First-principles data

Task: estimate the r2SCAN result for 4H-zinc monoselenide.
Answer: average self-force constant of Zn 100 N/m and average self-force constant of Se 138 N/m

Q: What does r2SCAN give for trigonal AgPd2S3 (space group P-3m1)?
A: The average self-force constant of Ag is 43 N/m, the average self-force constant of Pd is 225 N/m and the average self-force constant of S is 142 N/m.

Task: estimate the r2SCAN+U result for monoclinic Cu2NiGeO4 (space group P2/m).
Answer: average self-force constant of Cu 168 N/m, average self-force constant of Ni 245 N/m, average self-force constant of Ge 396 N/m and average self-force constant of O 264 N/m

Q: What does r2SCAN+U give for Rb2CrF5 (space group Pnma)?
A: The average self-force constant of Rb is 42 N/m, the average self-force constant of Cr is 455 N/m and the average self-force constant of F is 113 N/m.

Task: estimate the r2SCAN+U result for SrCo2(PO4)2 (space group P-1).
Answer: average self-force constant of Sr 108 N/m, average self-force constant of Co 207 N/m, average self-force constant of P 1009 N/m and average self-force constant of O 340 N/m

Q: What does r2SCAN give for triclinic Ca2AgCuF8 (space group P-1)?
A: The average self-force constant of Ag is 230 N/m, the average self-force constant of Ca is 128 N/m, the average self-force constant of Cu is 249 N/m and the average self-force constant of F is 102 N/m.

Task: estimate the r2SCAN+rVV10 result for rhombohedral RbNdTe2 (space group R-3m).
Answer: average self-force constant of Rb 31 N/m, average self-force constant of Nd 91 N/m and average self-force constant of Te 70 N/m

Task: estimate the r2SCAN+U result for monoclinic Ca2NiTeO6 (space group P21/c).
Answer: average self-force constant of Ca 132 N/m, average self-force constant of Ni 170 N/m, average self-force constant of Te 758 N/m and average self-force constant of O 209 N/m

Q: What does r2SCAN give for cubic Y4RuCd (space group F-43m)?
A: The average self-force constant of Y is 79 N/m, the average self-force constant of Ru is 66 N/m and the average self-force constant of Cd is 54 N/m.

Task: estimate the r2SCAN result for monoclinic Li4(OH)3Cl (space group P21/m).
Answer: average self-force constant of Li 82 N/m, average self-force constant of O 367 N/m, average self-force constant of H 284 N/m and average self-force constant of Cl 47 N/m

Q: What does r2SCAN give for orthorhombic SrNi2P4 (space group Fddd)?
A: The average self-force constant of Sr is 71 N/m, the average self-force constant of Ni is 149 N/m and the average self-force constant of P is 184 N/m.

Q: What does r2SCAN+U give for triclinic Cs3MnO3 (space group P-1)?
A: The average self-force constant of Cs is 46 N/m, the average self-force constant of Mn is 305 N/m and the average self-force constant of O is 121 N/m.

Task: estimate the r2SCAN+U result for BaNi(SeO3)2 (space group C2/c).
Answer: average self-force constant of Ba 87 N/m, average self-force constant of Ni 191 N/m, average self-force constant of Se 600 N/m and average self-force constant of O 233 N/m

Q: What does r2SCAN give for tetragonal NbSiO4 (space group I41/amd)?
A: The average self-force constant of Nb is 415 N/m, the average self-force constant of Si is 744 N/m and the average self-force constant of O is 327 N/m.

Task: estimate the r2SCAN result for orthorhombic rubidium barium orthophosphate (space group Pnma).
Answer: average self-force constant of Rb 53 N/m, average self-force constant of Ba 98 N/m, average self-force constant of P 988 N/m and average self-force constant of O 295 N/m

Task: estimate the r2SCAN+rVV10 result for trigonal Nb3SeBr7 (space group P3m1).
Answer: average self-force constant of Nb 264 N/m, average self-force constant of Se 201 N/m and average self-force constant of Br 100 N/m

Q: What does r2SCAN+U give for orthorhombic MgCoSnO4 (space group Imma)?
A: The average self-force constant of Mg is 173 N/m, the average self-force constant of Co is 187 N/m, the average self-force constant of Sn is 443 N/m and the average self-force constant of O is 206 N/m.

Task: estimate the r2SCAN result for ZnP (space group P-1).
Answer: average self-force constant of Zn 98 N/m and average self-force constant of P 169 N/m

Q: What does r2SCAN give for YAgO2 (space group P63/mmc)?
A: The average self-force constant of Ag is 131 N/m, the average self-force constant of Y is 224 N/m and the average self-force constant of O is 175 N/m.

Task: estimate the r2SCAN result for trigonal Zn2PdF6 (space group P-31m).
Answer: average self-force constant of Zn 181 N/m, average self-force constant of Pd 201 N/m and average self-force constant of F 107 N/m

Q: What does r2SCAN+U give for rhombohedral CoHfF6 (space group R-3)?
A: The average self-force constant of Co is 208 N/m, the average self-force constant of Hf is 495 N/m and the average self-force constant of F is 130 N/m.

Task: estimate the r2SCAN+rVV10 result for trigonal Zr5Te6 (space group P-3m1).
Answer: average self-force constant of Zr 130 N/m and average self-force constant of Te 131 N/m

Task: estimate the r2SCAN+U result for rhombohedral TaNbV2O6 (space group R3).
Answer: average self-force constant of Ta 407 N/m, average self-force constant of Nb 285 N/m, average self-force constant of V 225 N/m and average self-force constant of O 198 N/m

Task: estimate the r2SCAN+rVV10 result for InTe (space group P-6m2).
Answer: average self-force constant of In 111 N/m and average self-force constant of Te 95 N/m